Computed values

monoclinic calcium aluminum oxide (CaAl2O4) in P21/m, No. 11, (0 1 0) surface plane, film 5.7 angstroms in thickness | HSEsol | computed minimum vertical band gap: 5.235 eV
tetragonal SrLa2S2F4 in I4/mmm, No. 139, (1 0 0) surface plane, film 4.0 angstroms in thickness | HSE06 hybrid DFT | computed minimum vertical band gap: 4.538 eV
hexagonal Sc4C2SSe in P-6m2, No. 187, (11-20) surface plane, film 5.2 angstroms in thickness | HSE06 hybrid DFT | computed minimum vertical band gap: 1.204 eV
tetragonal rubidium calcium antimonide (RbCaSb) in P4/nmm, No. 129 | DFT-LDA | computed minimum vertical band gap: 1.502 eV